Formula  Case  Theory  Remark  Result
the reaction AlFI* → AlI* + F* on Al/Co-terminated CoAl(110)  -  rev-vdW-DF2  -  length of the breaking Al-F bond in the transition state 2.69 Å; ν‡ (magnitude of the imaginary frequency, fixed slab) 135 cm⁻¹; total net Bader charge of the adsorbed species in the TS geometry -0.06 e; E_ZPE(TS) − E_ZPE(IS) -0.02 eV
the first transition state in the aqueous cleavage of the Si-N bond of SiF-NH at a corner of the cage Si4(NH)6, whose other corners bear H (a cluster model of silicon nitride) by acid hydrolysis with H3O⁺  3 further explicit waters, etchant at 1 mol/L, associative path; at this point: Si-O forms  B3LYP-D4/C-PCM  -  d(Si–N) for the bond to the leaving group 1.865 Å; magnitude of the imaginary frequency ν‡ 61 cm⁻¹; length of the forming Si–O bond 2.617 Å; ∠(incoming group···central atom–leaving group) 177 °
slab model of the tetragonal ZrO2 (112) surface (P42/nmc, free-standing, 8 cation layers)  planes indexed using lattice constants 3.6, 3.6, 5.2 Å, after adsorption of 3 H2O on each face of the 37 Å² cell  r2SCAN on r2SCAN+rVV10 geometries  the same calculation in r2SCAN+rVV10 missed its lab check; it may have no barrier to the lower form; only metastable  E_surf (mean of both faces, relative to the crystal and free H2O at 0 K) -0.26 J m⁻²; energy of adsorption on the initially bare film, per H2O (negative when energetically favoured) -1.519 eV
gas-phase reaction ZnMe(nPr) → ZnHMe + propene  -  transition-state theory on PBE0-D3(BJ)  not checked against measurements  base-10 logarithm of the high-pressure limiting rate constant (in s⁻¹) at 200 °C -7.0; base-10 logarithm of the high-pressure limiting rate constant (in s⁻¹) at 300 °C -3.5; base-10 logarithm of the high-pressure limiting rate constant (in s⁻¹) at 400 °C -1.0